r2SCAN+D3(BJ) predicts that BaSrLaTaO6 (Cm) has a volume of 15.5 Å³/atom. hybrid DFT (HSE06) predicts that AlGa2InAs4 (Amm2) has an energy of formation of -0.47 eV/atom. DFT-PBEsol predicts that LiNaKAsS4 (I-4) has a bulk modulus of 26 GPa. DFT (LDA) gives RhIr3Ti4Sb4 (P-43m) (remark: doubtful: it includes the strain energy of another functional's geometry) an energy of formation of -0.73 eV/atom. DFT (r2SCAN) predicts that Hg3BeS4 (I-42m) (+1% biaxial strain in the (001) plane, other dimensions held) (remark: doubtful: two programs disagree under PBEsol) has an energy relative to the unstrained cell of 1.974 meV/atom. DFT (r2SCAN) predicts that Zn4Se2STe (Cm) has a hole mass (harmonic mean over directions) of 0.331 m_e, a highest zone-centre vibration of the computed cell of 287.2 cm⁻¹ and an energy of mixing from Zn4S3Te and Zn4Se3Te in the Cm structure of 5.559 meV/atom. optB88-vdW gives TiBr2 (titanium(II) bromide) (R3m) (on the lattice of TiCl2) a lowest optical phonon at the zone centre (negative if imaginary) of 141.7 cm⁻¹. DFT-PBEsol gives HgZn8 (I4/mmm) a calculated band gap of 0.00 eV.